Calculated properties

| Crystal | Symmetry | Case | Theory | Result |
|---|---|---|---|---|
| orthorhombic CGeSn2 | Pmc2_1 | - | DFT (r2SCAN) | D(E) averaged from about 0.4 eV below to about 0.4 eV above E_F 0.080 states/eV per atom |
| Sc5SiS5 | C2/m | neutral Sc vacancy (site 3 of 3), 44-atom cell | hybrid DFT (HSE06) | D(E) averaged from about 0.4 eV below to about 0.4 eV above E_F 0.105 states/eV per atom |
| tetragonal CaNRh | P4_2/mmc | manganese dopant on a rhodium site, 1 in every 8 substituted | DFT (PBEsol) | D(E) averaged from about 0.4 eV below to about 0.4 eV above E_F 0.428 states/eV per atom; near-E_F spin polarization -0.77 %; net magnetic moment of the simulation cell (spin only) 2.516 μB; maximum spin magnetic moment on a single atom 2.419 μB |
| tetragonal BaGe3Pt | I4mm | iron dopant on a platinum site, 1 in every 5 substituted | hybrid DFT (HSE06) | D(E) averaged from about 0.4 eV below to about 0.4 eV above E_F 0.294 states/eV per atom |
| trigonal Mo5Nb4 | P-3m1 | neutral molybdenum vacancy (next to 1 Mo and 7 Nb), supercell size: 36 atoms | r2SCAN+SOC | D(E) averaged from about 0.4 eV below to about 0.4 eV above E_F 0.610 states/eV per atom |
| YPt3P | I4mm | neutral Pt vacancy (12-fold site), 25-atom cell | DFT (r2SCAN) | D(E) averaged from about 0.4 eV below to about 0.4 eV above E_F 0.451 states/eV per atom |
| monoclinic CoSc2Si2 | C2/m | bismuth dopant on a silicon site (next to 1 Co, 7 Sc and 1 Si), doped with 8.33% bismuth | DFT-LDA | D(E) averaged from about 0.4 eV below to about 0.4 eV above E_F 0.698 states/eV per atom |
| orthorhombic CaGa4Ni | Pmma | platinum dopant on a nickel site, 1 in every 4 substituted | HISS | D(E) averaged from about 0.4 eV below to about 0.4 eV above E_F 0.231 states/eV per atom |
| C49 HfSi2 | Cmcm | Ga substituting for Si (next to 6 Hf and 2 Si), 5% Ga | DFT (r2SCAN) | D(E) averaged from about 0.4 eV below to about 0.4 eV above E_F 0.208 states/eV per atom |
| Cu4TeSe5 | Pmmn | - | r2SCAN+rVV10 | D(E) averaged from about 0.4 eV below to about 0.4 eV above E_F 0.575 states/eV per atom |
| YZr2N3 | I4/mmm | C substituting for N (next to 1 Y and 5 Zr), 1 in 15 | DFT-LDA | D(E) averaged from about 0.4 eV below to about 0.4 eV above E_F 0.247 states/eV per atom |
| Sr4PtAg | P4/mmm | - | HSEsol | D(E) averaged from about 0.4 eV below to about 0.4 eV above E_F 0.498 states/eV per atom |
| tetragonal CeFe2P2 | I4/mmm | yttrium dopant on a cerium site, 1 in every 5 substituted | hybrid DFT (HSE06) | D(E) averaged from about 0.4 eV below to about 0.4 eV above E_F 0.329 states/eV per atom |
| tetragonal CuInSe8Ti4 | I-4m2 | - | DFT (PBEsol) | D(E) averaged from about 0.4 eV below to about 0.4 eV above E_F 0.600 states/eV per atom; near-E_F spin polarization 26.70 %; maximum spin magnetic moment on a single atom 0.415 μB |
| tetragonal AlGa9Mg2 | P4/mmm | - | DFT (r2SCAN) | D(E) averaged from about 0.4 eV below to about 0.4 eV above E_F 0.354 states/eV per atom |
| tetragonal AlPt3 | I4/mcm | germanium dopant on a platinum site (site 1 of 2), 1 in every 24 substituted | hybrid DFT (HSE06) | D(E) averaged from about 0.4 eV below to about 0.4 eV above E_F 0.369 states/eV per atom |
| Co2FeSi | Fm-3m | Ag substituting for Fe, 1 in 8 | hybrid DFT (HSE06) | D(E) averaged from about 0.4 eV below to about 0.4 eV above E_F 0.231 states/eV per atom; near-E_F spin polarization 1.09 %; net magnetic moment of the simulation cell (spin only) 43.08 μB; maximum spin magnetic moment on a single atom 3.293 μB |
| HfMoN2 | P312 | Bi substituting for Mo (site 3 of 3), 1 in 9 | DFT (r2SCAN) | D(E) averaged from about 0.4 eV below to about 0.4 eV above E_F 0.318 states/eV per atom |
| NbSe6Zr2 | - | iodine dopant on a selenium site (next to 1 Nb and 2 Zr) in a sheet, 1 in every 18 substituted | DFT (PBEsol) | D(E) averaged from about 0.4 eV below to about 0.4 eV above E_F 0.469 states/eV per atom |
| D022 Al3V | - | cerium dopant on a vanadium site, 1 in every 9 substituted | DFT (PBEsol) | D(E) averaged from about 0.4 eV below to about 0.4 eV above E_F 0.655 states/eV per atom; near-E_F spin polarization 9.90 % |
| tetragonal GeSc2 | P4/nmm | - | r2SCAN+SOC | D(E) averaged from about 0.4 eV below to about 0.4 eV above E_F 0.693 states/eV per atom |
| rhombohedral V8W5 | R-3m | neutral tungsten vacancy (15-fold site), supercell size: 52 atoms | DFT (PBEsol) | D(E) averaged from about 0.4 eV below to about 0.4 eV above E_F 1.009 states/eV per atom |
| tetragonal Al3NiRh2 | P4/mmm | - | DFT-LDA | D(E) averaged from about 0.4 eV below to about 0.4 eV above E_F 0.392 states/eV per atom |
| cubic AuCTi3 | Pm-3m | magnesium dopant on a titanium site, 1 in every 21 substituted | DFT (r2SCAN) | D(E) averaged from about 0.4 eV below to about 0.4 eV above E_F 0.529 states/eV per atom |
| monoclinic AsGa3NSb | Cm | neutral gallium vacancy (site 1 of 3), supercell size: 36 atoms | DFT (r2SCAN) | D(E) averaged from about 0.4 eV below to about 0.4 eV above E_F 0.167 states/eV per atom |
| tetragonal Co2FeW | P4/mmm | ruthenium dopant on an iron site, 1 in every 8 substituted | MS-B86bl | D(E) averaged from about 0.4 eV below to about 0.4 eV above E_F 0.679 states/eV per atom |
| orthorhombic Co3MnNi3Pt | Pmm2 | - | DFT-LDA | D(E) averaged from about 0.4 eV below to about 0.4 eV above E_F 1.518 states/eV per atom; near-E_F spin polarization -16.18 %; maximum spin magnetic moment on a single atom 2.504 μB |
| SrRu2IrGa4 | R-3m | - | optB88-vdW | D(E) averaged from about 0.4 eV below to about 0.4 eV above E_F 0.527 states/eV per atom |
| orthorhombic Cu8In | Immm | - | DFT (PBEsol) | D(E) averaged from about 0.4 eV below to about 0.4 eV above E_F 0.307 states/eV per atom |
| LiRuO3 | C2/m | - | optB88-vdW | D(E) averaged from about 0.4 eV below to about 0.4 eV above E_F 0.468 states/eV per atom |
| trigonal CGe2Si5 | P3m1 | indium dopant on a silicon site (site 3 of 5), 1 in every 20 substituted | DFT (PBEsol) | D(E) averaged from about 0.4 eV below to about 0.4 eV above E_F 0.141 states/eV per atom |
| AlB2-type HfB2 | P6/mmm | - | hybrid DFT (HSE06) | D(E) averaged from about 0.4 eV below to about 0.4 eV above E_F 0.080 states/eV per atom |